DFT results

Task: estimate the HSE06 result for a freestanding 2H-phase MoS₂ monolayer with one S atom replaced by P under 2% in-plane biaxial tension.
Answer: most stable charge state for EF at midgap -1 e, largest stable q (signed) 0.00 e and minimum stable defect charge q_min -1 e

Task: estimate the r²SCAN+rVV10 result for the Ni adatom at the Se surface of suspended single-layer Janus 2H-WSSe.
Answer: most stable charge state for EF at midgap 0.00 e